First-principles data

WC gives Cs2Y2Hg2Se5S (Amm2) (remark: doubtful: it includes the strain energy of another functional's geometry) a mixing energy relative to CsYHgSe3 and CsYHgS3 in the Cmcm structure of 0.306 meV per atom.